DFT results

* m-hafnium oxide, hafnium vacancy defect, charge -3, spin 1/2, about C1 symmetry, nucleus: Hf with 7 O at 1.91 to 2.30 Å, 2.09 Å from the atom with the most spin: DD-PBE0 on HSE06 geometries (remark: this charge is never the stable one; the isotropic part lacks core polarization) ¹⁷⁷Hf Fermi contact hyperfine interaction -18.8 MHz, ¹⁷⁷Hf anisotropic hyperfine parameter b (A∥ = a + 2b) 1.17 MHz